RPBE on r2SCAN+rVV10 geometries gives a polar Pca2_1 Hf0.5Zr0.5O2(001) slab between the (110) faces of two molybdenum electrodes shorted together (8 cation planes thick, ordered alloy, bcc Mo strained to fit the film, abrupt single-domain model, polarization counted from cubic fluorite, with W in place of all the outermost cations and 1 O added for each outermost cation at its top interface, polarized away from the top interface) (remark: not checked against measurements; the film became distorted at an interface) an out-of-plane electric field in the film (negative when opposite to the polarization) of -5.1 MV/cm.
RPBE on r2SCAN+rVV10 geometries predicts that the TiN/o-Hf0.5Zr0.5O2/TiN stack in short circuit ((001)-oriented Pca2_1 film, Ti-terminated (111) electrodes) (8 cation planes thick, ordered alloy, rock-salt TiN strained to fit the film, abrupt single-domain model, polarization counted from cubic fluorite, with 1/2 O added and 1/2 H added for each outermost cation at its top interface, polarized toward the top interface) (remark: not checked against measurements) has an out-of-plane electric field in the film (negative when opposite to the polarization) of 0.5 MV/cm.
LDA on r2SCAN+rVV10 geometries gives the RuO2/o-Hf0.5Zr0.5O2/RuO2 stack in short circuit ((001)-oriented Pca2_1 film, O-terminated (100) electrodes) (8 cation planes thick, ordered alloy, rutile RuO2 strained to fit the film, abrupt single-domain model, polarization counted from cubic fluorite, with 1/2 O removed and 1/2 N added for each outermost cation at its top interface, polarized away from the top interface) (remark: not checked against measurements; an electrode reconstructed; sensitive to spin) an out-of-plane electric field in the film (negative when opposite to the polarization) of -5.1 MV/cm.
RPBE on r2SCAN+rVV10 geometries gives a shorted capacitor of polar (Pca21) Hf0.5Zr0.5O2 (111) between Ru(0001) electrodes (6 cation planes thick, ordered alloy, hcp Ru strained to fit the film, abrupt single-domain model, polarization counted from cubic fluorite, with Sr in place of all the outermost cations and 1 O removed for each outermost cation at its top interface, polarized toward the top interface) (remark: not checked against measurements; rough, as the potential in the film isn't linear) an out-of-plane electric field in the film (negative when opposite to the polarization) of 7.0 MV/cm.
PBEsol on r2SCAN+rVV10 geometries gives the TaN/o-Hf0.5Zr0.5O2/TaN stack in short circuit ((001)-oriented Pca2_1 film, Ta-terminated (111) electrodes) (8 cation layers thick, ordered alloy, rock-salt TaN strained to match the film, abrupt interfaces, single domain, polarization referenced to cubic fluorite, 1/2 extra F per outermost cation at the top interface, polarization pointing away from that interface) (remark: not checked against measurements; an electrode reconstructed) an out-of-plane electric field in the film (negative when opposite to the polarization) of 2.4 MV/cm.